[r²SCAN ΔSCF on r²SCAN+rVV10 geometries] gaseous tris(tert-butoxo)bismuth (Bi(OtBu)3), Bi atom (bonded to 3 O), isolated-molecule calculation (remark: its lab check passed, but lacked some of these elements): core-level Bi 4f7/2 binding-energy shift (relative to Bi bonded to 3 C in gaseous BiMe3) = 1.17 eV, initial-state part of the Bi 4f7/2 shift (relative to Bi bonded to 3 C in gaseous BiMe3) = 1.26 eV, final-state (screening) part of the Bi 4f7/2 shift (relative to Bi bonded to 3 C in gaseous BiMe3) = -0.09 eV
[HSE06 ΔSCF on r²SCAN+rVV10 geometries] gaseous triphenylbismuth (BiPh3), Bi atom (bonded to 3 C), isolated-molecule calculation (remark: its lab check passed, but lacked some of these elements): core-level Bi 4f7/2 binding-energy shift (relative to Bi bonded to 3 C in gaseous BiMe3) = -0.20 eV